Calculated properties

r²SCAN+rVV10 gives PtAl2Br4Cl4 in C2/m a formation energy per atom of -1.22 eV per atom.
r²SCAN gives In₄Rh₂Sc₃ in P6̄, hexagonal a formation energy per atom of -0.73 eV per atom.
r²SCAN gives B₂MoSc in Amm2, orthorhombic a formation energy per atom of -0.62 eV per atom.
r²SCAN gives BaPd₂Zn₅ in Immm, orthorhombic a formation energy per atom of -0.36 eV per atom.